Calculated properties

Q: What does DFT (r2SCAN) give for the (2-1-13) surface of LiTaWO6 [R3]?
A: The E_surf is 0.96 J/m^2.